When an O atom (bonded to 3 In and 1 Zn; 2.41 Å from the defect) at interstitial H (charge -1; as H on metal; nearest metals Zn at 1.6 Å, Zn at 1.8 Å, In at 2.7 Å, In at 2.7 Å and Zn at 3.2 Å) in non-crystalline InGaZnO4 is calculated with HSE06 on r2SCAN geometries (remark: such values missed their lab check; a learned potential made the glass; usually not the lowest form at this charge; includes a lasting rearrangement of the glass), the oxygen-17 quadrupolar coupling C_Q is 3.32 MHz.
When an O atom (bonded to 3 Ga at 1.80 to 2.04 Å) in amorphous oxide of Ga and Zn in the atomic ratio 2:1 (pristine structure from quench run 2) is calculated with LAK on r2SCAN geometries (remark: such values missed their lab check; a learned potential made the glass), the oxygen-17 quadrupolar coupling C_Q is 4.42 MHz.
When an O atom (bonded to 1 In and 3 Zn; 3.42 Å from the defect) at an O vacancy holding one H (charge +1; as H on metal; the missing O was bonded to 1 In, 1 Ga and 2 Zn; nearest metals In at 2.0 Å, Zn at 2.3 Å, Zn at 2.4 Å, Ga at 2.7 Å and Zn at 3.5 Å) in amorphous InGaZnO_x (In/Ga/Zn molar ratio 1/1/2) is calculated with HSE06 on r2SCAN geometries (remark: such values missed their lab check; a learned potential made the glass; includes a lasting rearrangement of the glass), the oxygen-17 quadrupolar coupling C_Q is -3.37 MHz.
We ran HSE06 on r2SCAN geometries on an O atom (bonded to 3 In and 1 Zn; 2.41 Å from the defect) at interstitial H (charge -1; as H on metal; nearest metals In at 1.9 Å, In at 1.9 Å, In at 2.5 Å, In at 2.8 Å and Zn at 3.3 Å) in amorphous InGaZnO_x (In/Ga/Zn molar ratio 5/1/3) (remark: such values missed their lab check; a learned potential made the glass; usually not the lowest form at this charge) and found that its oxygen-17 quadrupolar coupling C_Q is 3.35 MHz.